DFT results

At the harmonic transition-state theory on RPBE//rev-vdW-DF2 level, the reaction AlH(CH3)2* → AlH(CH3)* + CH3* on Al-terminated θ-CuAl2(001) precovered with 6.8 I per nm² (1.46 nm² cell) (remark: the surface itself rearranges; an adsorbed state may be short-lived) shows a log10 of the forward rate coefficient in s⁻¹ at 200 °C of -1.1, a log10 of the forward rate coefficient in s⁻¹ at 300 °C of 1.2 and a log10 of the forward rate coefficient in s⁻¹ at 400 °C of 2.8.

According to harmonic transition-state theory on r²SCAN+rVV10//rev-vdW-DF2, cyclo[C(CH₂CH₃)(SiH₃)CHCHCHCH]* → cyclo[C(CH₂CH₃)(SiH₂)CHCHCHCH]* + H* on Co/Si-terminated CoSi₂(110) (remark: the same calculation in rev-vdW-DF2 missed its lab check on barriers; the barrier may be too low, as DFT didn't follow the whole path; it probably has a faster way to split) has a log10 of the forward rate coefficient in s⁻¹ at 200 °C of -0.4, a log10 of the forward rate coefficient in s⁻¹ at 300 °C of 1.8, a log10 of the forward rate coefficient in s⁻¹ at 400 °C of 3.3, a log10 k_b (s⁻¹ per site, unit coverages) at 300 °C of -3.2 and a common logarithm of the reaction probability per molecule striking the surface from the gas at 300 °C of -0.3.

At the harmonic transition-state theory on RPBE//rev-vdW-DF2 level, the CH₃OH* + Br* → CH₃O* + HBr* step on the (110) surface of W shows a log10 of the forward rate coefficient in s⁻¹ per surface site at 200 °C, for unit coverages of the reactants of -1.9, a log10 of the forward rate coefficient in s⁻¹ per surface site at 300 °C, for unit coverages of the reactants of 0.6, a log10 of the forward rate coefficient in s⁻¹ per surface site at 400 °C, for unit coverages of the reactants of 2.3 and a log10 k_b (s⁻¹ per site, unit coverages) at 300 °C of 9.1.

According to harmonic transition-state theory on r²SCAN+rVV10//rev-vdW-DF2, the reaction MoBr* → Mo* + Br* on Mo/Si-terminated tetragonal MoSi2(110) (remark: the same calculation in rev-vdW-DF2 missed its lab check on barriers; the saddle has no imaginary mode on a rigid slab) has a log10 of the forward rate coefficient in s⁻¹ at 200 °C of 3.2, a log10 of the forward rate coefficient in s⁻¹ at 300 °C of 4.8, a log10 of the forward rate coefficient in s⁻¹ at 400 °C of 6.0 and a log10 k_b (s⁻¹ per site, unit coverages) at 300 °C of 11.3.

According to harmonic transition-state theory on rev-vdW-DF2, the reaction Hf(CH2)(CH3)Cp2* → Hf(CH3)Cp2* + CH2* on Hf/N-terminated HfN(100) (remark: this method missed its lab check on barriers) has a log10 of the forward rate coefficient in s⁻¹ at 200 °C of -0.8, a log10 of the forward rate coefficient in s⁻¹ at 300 °C of 1.4, a log10 of the forward rate coefficient in s⁻¹ at 400 °C of 2.9 and a log10 k_b (s⁻¹ per site, unit coverages) at 300 °C of 5.1.

At the harmonic transition-state theory on r²SCAN+rVV10//rev-vdW-DF2 level, the reaction Ir(acac)* + H* → Ir* + Hacac* on Ir(100) (Hacac: acetylacetone (enol), acac: acetylacetonate) (remark: the same calculation in rev-vdW-DF2 missed its lab check on barriers; the saddle is only one stage's, and another may be higher; DFT didn't follow the whole path) shows a log10 of the forward rate coefficient in s⁻¹ per surface site at 200 °C, for unit coverages of the reactants of -5.7, a log10 of the forward rate coefficient in s⁻¹ per surface site at 300 °C, for unit coverages of the reactants of -2.3, a log10 of the forward rate coefficient in s⁻¹ per surface site at 400 °C, for unit coverages of the reactants of 0.1 and a log10 k_b (s⁻¹ per site, unit coverages) at 300 °C of 2.1.

According to harmonic transition-state theory on optB88-vdW//rev-vdW-DF2, Si₃H₈_ad → SiH₃SiH₂_ad + SiH₃_ad on Cl-precovered NbSi₂(10-12) (Si-term., 9.1 Cl_ad/nm²) (supercell area of 1.53 nm²) (remark: the same calculation in rev-vdW-DF2 missed its lab check on clean surfaces' barriers; the surface itself rearranges; an adsorbed state may be short-lived; it may split as it lands; the layer has a lower arrangement that the search missed; the layer rearranges into a higher form than its reference, and a lower one may exist; the search may have missed a lower arrangement of the layer; may include a further rebuilding of the surface; getting through the layer probably has a higher barrier; only an estimate, as no saddle converged) has a log10 of the forward rate coefficient in s⁻¹ at 200 °C of -10.0, a log10 of the forward rate coefficient in s⁻¹ at 300 °C of -6.6 and a log10 of the forward rate coefficient in s⁻¹ at 400 °C of -4.2.

At the harmonic transition-state theory on RPBE//rev-vdW-DF2 level, the reaction cod* → cyclo[CH2CH2CHCHCH2CHCHCH]* + H* on Al/Cu-terminated η2-CuAl(001) (axes b < c < a) (cod: 1,5-cyclooctadiene) shows a log10 of the forward rate coefficient in s⁻¹ at 200 °C of 0.4, a log10 of the forward rate coefficient in s⁻¹ at 300 °C of 2.5, a log10 of the forward rate coefficient in s⁻¹ at 400 °C of 4.0, a log10 k_b (s⁻¹ per site, unit coverages) at 300 °C of 6.8 and a common logarithm of the reaction probability per molecule striking the surface from the gas at 300 °C of -13.3.

According to harmonic transition-state theory on r²SCAN+rVV10//rev-vdW-DF2, the surface reaction MoCl₅_ads → MoCl₄_ads + Cl_ads on Mo(321) with 16.2 × 10¹⁴ cm⁻² of preadsorbed B (supercell area of 1.11 nm²) (remark: the same calculation in rev-vdW-DF2 missed its lab check on clean surfaces' barriers; it may split as it lands; the search may have missed a lower arrangement of the layer; may be too fast, as any rise to the separated fragments isn't counted) has a log10 of the forward rate coefficient in s⁻¹ at 200 °C of 10.7, a log10 of the forward rate coefficient in s⁻¹ at 300 °C of 11.1 and a log10 of the forward rate coefficient in s⁻¹ at 400 °C of 11.3.

At the harmonic transition-state theory on RPBE//rev-vdW-DF2 level, SiCl₂I_ads → SiCl₂_ads + I_ads on silicon-terminated Mo₅Si₃(110) (remark: the saddle is mainly another motion than the bond's breaking) shows a log10 of the forward rate coefficient in s⁻¹ at 200 °C of 13.0, a log10 of the forward rate coefficient in s⁻¹ at 300 °C of 13.1, a log10 of the forward rate coefficient in s⁻¹ at 400 °C of 13.1 and a log10 k_b (s⁻¹ per site, unit coverages) at 300 °C of -1.1.

At the harmonic transition-state theory on rev-vdW-DF2 level, the reaction Rh(CH2CHCHCH2)(Cp)* → Rh(CH2CHCCH2)(Cp)* + H* on Rh(111) precovered with 7.6 CO per nm² (supercell area of 1.57 nm²) (remark: this method missed its lab check on clean surfaces' barriers; an adsorbate's ring lies on the surface, and has nearly left its metal; may be too fast, as any rise to the separated fragments isn't counted) shows a log10 of the forward rate coefficient in s⁻¹ at 200 °C of 0.6, a log10 of the forward rate coefficient in s⁻¹ at 300 °C of 2.8 and a log10 of the forward rate coefficient in s⁻¹ at 400 °C of 4.3.

At the harmonic transition-state theory on optB88-vdW//rev-vdW-DF2 level, the reaction Al(iPr-amd)(C2H5)2* → Al(iPr-amd)(C2H5)* + C2H5* on Al-terminated Ni2Al3(10-11) (iPr-amd: N,N'-diisopropylacetamidinate) (remark: the same calculation in rev-vdW-DF2 missed its lab check on barriers) shows a log10 of the forward rate coefficient in s⁻¹ at 200 °C of 2.5, a log10 of the forward rate coefficient in s⁻¹ at 300 °C of 4.4, a log10 of the forward rate coefficient in s⁻¹ at 400 °C of 5.7, a log10 k_b (s⁻¹ per site, unit coverages) at 300 °C of -5.0 and a common logarithm of the reaction probability per molecule striking the surface from the gas at 300 °C of -1.6.

At the harmonic transition-state theory on optB88-vdW//rev-vdW-DF2 level, the surface step SiHOC(CH₃)(CHC(CH₃)(O))* → SiOC(CH₃)(CHC(CH₃)(O))* + H* on the Ru(10-11) surface (remark: the same calculation in rev-vdW-DF2 missed its lab check on barriers; the saddle is mainly another motion than the bond's breaking) shows a log10 of the forward rate coefficient in s⁻¹ at 200 °C of 12.1, a log10 of the forward rate coefficient in s⁻¹ at 300 °C of 12.3, a log10 of the forward rate coefficient in s⁻¹ at 400 °C of 12.4 and a log10 k_b (s⁻¹ per site, unit coverages) at 300 °C of 7.3.

At the harmonic transition-state theory on optB88-vdW//rev-vdW-DF2 level, the reaction SiIOC(CH3)(CHC(CH3)(O))* → SiOC(CH3)(CHC(CH3)(O))* + I* on Sc/Si-terminated ScSi(010) (axes c < a < b) (remark: the same calculation in rev-vdW-DF2 missed its lab check on barriers) shows a log10 of the forward rate coefficient in s⁻¹ at 200 °C of 11.8, a log10 of the forward rate coefficient in s⁻¹ at 300 °C of 11.9, a log10 of the forward rate coefficient in s⁻¹ at 400 °C of 11.9 and a log10 k_b (s⁻¹ per site, unit coverages) at 300 °C of 3.8.

According to harmonic transition-state theory on rev-vdW-DF2, AlH₃Cl_ads → AlH₃_ads + Cl_ads on aluminum-terminated NiAl(100) (remark: this method missed its lab check on barriers) has a log10 of the forward rate coefficient in s⁻¹ at 200 °C of 9.6, a log10 of the forward rate coefficient in s⁻¹ at 300 °C of 10.1, a log10 of the forward rate coefficient in s⁻¹ at 400 °C of 10.5 and a log10 k_b (s⁻¹ per site, unit coverages) at 300 °C of 8.9.

At the harmonic transition-state theory on RPBE//rev-vdW-DF2 level, the reaction AlH3(N(CH3)3)* → AlH2(N(CH3)3)* + H* on Al/Sc-terminated Al3Sc(111) precovered with 2.5 (MeCp) per nm² (supercell area of 2.03 nm²) (remark: the surface itself rearranges; the layer rearranges into a higher form than its reference, and a lower one may exist; it may split as it lands; may include a further rebuilding of the surface; may be too fast, as any rise to the separated fragments isn't counted; the reactant is unbound in this method, so this means little) shows a log10 of the forward rate coefficient in s⁻¹ at 200 °C of 7.5, a log10 of the forward rate coefficient in s⁻¹ at 300 °C of 8.3 and a log10 of the forward rate coefficient in s⁻¹ at 400 °C of 8.9.